Calculations on Mg5Lu (P4/mmm) with vdW-DF-cx (remark: doubtful: it includes the strain energy of another functional's geometry) yield a formation energy per atom of 0.0 eV atom⁻¹.
Calculations on Hf2TiTe6 (C2/m) with r2SCAN+D3(BJ) (remark: doubtful: it includes the strain energy of another functional's geometry) yield a formation energy per atom of -0.9 eV atom⁻¹.
Calculations on CdCo2AsP (I4mm) with PBEsol yield a formation energy per atom of -0.2 eV atom⁻¹.
Calculations on ZrTiPt2Si2 (P-4m2) with PBEsol yield a formation energy per atom of -1.0 eV atom⁻¹.
With PET-OMat-S (machine-learned potential), we obtain for Zr3Ti2Se10 (C2/m) (remark: doubtful: it includes the strain energy of another functional's geometry) a formation energy per atom of -1.2 eV atom⁻¹.
With PBEsol, we obtain for PdSn3 (Pmmn) a formation energy per atom of -0.2 eV atom⁻¹.
With r2SCAN, we obtain for Cd4Cu2S5O (C2/m) (remark: doubtful: it includes the strain energy of another functional's geometry) a formation energy per atom of -0.4 eV atom⁻¹.
With r2SCAN-L, we obtain for Ni3Fe (P63/mmc) a formation energy per atom of -0.1 eV atom⁻¹.